Computed values

[DFT-PBE] HfTiGeSi3 (C2, #5) (remark: doubtful: it includes the strain energy of another functional's geometry): formation enthalpy = -0.48 eV/atom
[DFT-PBE] CdInAlO4 (Imma), Cu substituting for Cd, 1 in 4: substitution energy E_sub = 1.88 eV
[HSE06@PBE] LiZnN, (110) film, about 10 Å thick, with In for the outermost Li: E_vac − E_CBM = 3.19 eV
[DFT-PBEsol] Ta2O5 (Cmmm, #65), neutral vacant O site (site 2 of 3), (001) biaxial strain ε = -1%, 28-atom cell, Ta-rich limit: formation energy E_f = 1.79 eV
[SCAN] cubic Mg2Si, (110) slab, film thickness 6.7 Å (remark: doubtful: it includes the strain energy of another functional's geometry): surface energy σ = 0.98 J m-2
[PBE+D3] corundum-type In2O3 (R-3c), (0001) surface, 4.9 Å film: E_vac − E_CBM = 4.48 eV [lab value: In2O3 (Ia-3): electron affinity 4.45 eV]
[SevenNet-0 (machine-learned potential)] RuNi (C2/m, #12): average volume per atom = 12.4 Å^3/atom
[DFT-PBE] NaLiTa2O6 (R3, #146), Mg substitutional on Na, 1 in every 4 substituted: unit-cell parameter a = 5.361 Å, lattice parameter c = 13.88 Å, average bond length at the dopant site (6 nearest neighbors) = 2.196 Å, change in average atomic volume = -1.409 %
[PBE0@PBE] CdBeSeTe (P3m1, #156), (11-20) slab, film thickness 12.5 Å: calculated minimum direct band gap = 2.985 eV
[DFT (LDA)] GeSiCSn (P3m1, #156), Bi substitutional on Sn, 1 in every 9 substituted: D(E) averaged from about 0.4 eV below to about 0.4 eV above E_F = 0.120 states/eV per atom
[PET-OMat-S (machine-learned potential)] WP (P-6m2), neutral W vacancy, 36-atom cell, W-rich: formation energy E_f = 1.27 eV
[optB88-vdW] Cu2O (Pn-3m): bulk elastic modulus = 114 GPa [lab value: bulk modulus 105 GPa]
[AM05] ordered Hf0.5Zr0.5O2 (Cmmm, #65), (100) slab, film thickness 6.8 Å (remark: doubtful: it includes the strain energy of another functional's geometry): surface energy σ = 0.81 J m-2
[DFT-PBEsol] TaMo4, (0001) thin film, film thickness ~14 Å, {111}-oriented with respect to the parent cubic axes, W in place of the outermost Mo: D(E) averaged from about 0.2 eV below to about 0.2 eV above E_F = 0.702 states/eV per atom
[DFT-PBEsol] FeCoB2 (Pmc21, #26), (010) slab, film thickness 11.7 Å: surface energy σ = 3.53 J m-2
[DFT (LDA)] B3N2P (Cm), neutral B-on-P antisite (site 2 of 2), 36-atom cell, from the pure elements (remark: doubtful: it includes the strain energy of another functional's geometry): formation energy E_f = 0.46 eV
[DFT-PBE] SrCo2As2 (I4/mmm, #139), (101) slab, film thickness 11.3 Å: work function φ = 4.21 eV
[DFT-PBEsol] ThCoSi3 (I4mm): calculated band gap E_g = 0.00 eV
[DFT-PBEsol] Cd2SeTe (P3m1), (11-20) surface, 8.9 Å film: calculated minimum direct band gap = 1.517 eV
[DFT-PBE] GeSe2 (I-42d), (110) surface, 10.7 Å film: mean NN distance = 2.336 Å, slab thickness d between the centres of the outermost atoms = 10.79 Å, shortest interatomic distance = 2.178 Å
[PET-OMat-S (machine-learned potential)] NaLiO8Cl2 (Amm2), (010) surface, 10.2 Å film: surface energy σ = 0.10 J m-2
[DFT-PBEsol] MnFePtNi (P4mm, #99), (110) slab, film thickness 5.7 Å: net magnetization = 1.97 μ_B/atom
[vdW-DF] AlGaMgO4 (R3m, #160), (11-20) slab, film thickness 7.9 Å: E_vac − E_VBM = 5.85 eV
[WC] Rh2S3, (0001) film, about 8 Å thick, with Al for the outermost Rh: E_vac − E_CBM = 5.28 eV